When NbWO4 (Cmmm) is calculated with PBEsol (remark: without LO-TO splitting), the highest zone-center phonon frequency is 711 cm-1.